- C2H5* dissociation into CH3* and CH2* on the IrAl(110) surface: non-spin-polarized r2SCAN+rVV10//rev-vdW-DF2 in VASP (remark: the same calculation in rev-vdW-DF2 missed its lab check; these minima needn't be the lowest) forward reaction barrier relative to the local minimum directly before the TS 1.503 eV, reverse barrier from the local minimum just after the transition state 1.100 eV
- reaction Ta(HN(CH3)2)(NH2)* → Ta(NH2)* + HN(CH3)2* on ε-TaN(10-11): non-spin-polarized r2SCAN+rVV10//rev-vdW-DF2 in VASP (remark: the same calculation in rev-vdW-DF2 missed its lab check; these minima needn't be the lowest) forward reaction barrier relative to the local minimum directly before the TS 1.037 eV, reverse barrier from the local minimum just after the transition state 0.077 eV